First-principles data

[r²SCAN] diamond cubic Si, Ru_Si: nearest-neighbour Ru–Si distance, charge state 0 = 2.32 angstrom, Ru dopant offset from the lattice site at q = 0 = 0.04 angstrom
[DD-RSH-CAM] 3C-SiC, Ru_C: nearest-neighbour Ru–Si distance, charge state +2 = 2.20 angstrom, Ru dopant offset from the lattice site at q = +2 = 0.89 angstrom, nearest-neighbour Ru–Si distance, charge state +1 = 2.15 angstrom, Ru dopant offset from the lattice site at q = +1 = 0.96 angstrom, nearest-neighbour Ru–Si distance, charge state 0 = 2.15 angstrom, Ru dopant offset from the lattice site at q = 0 = 0.00 angstrom